First-principles data

hexagonal Na<sub>3</sub>B<sub>4</sub>N<sub>5</sub> (P-6)
functional: DFT-r2SCAN
mean atomic volume: 13.1 Å³/atom

UO2Cl (Pmma)
functional: r2SCAN+rVV10
maximum atomic magnetic moment μ<sub>max</sub>: 0.86 μB
saturation magnetization: 0.00 T
E(lowest non-FM order) − E(FM): -11 meV per magnetic atom

tetragonal LiVH<sub>4</sub> (P4/mmm)
functional: DFT-r2SCAN
density: 2.49 g/cm^3
formation energy with respect to competing phases: -4 meV/atom
cohesive energy: 2.90 eV atom⁻¹
total density of states (TDOS) at E<sub>F</sub>: 0.05 per eV per atom

Ni2Ga3 (P-3m1)
functional: DFT-r2SCAN
bulk modulus B: 144 GPa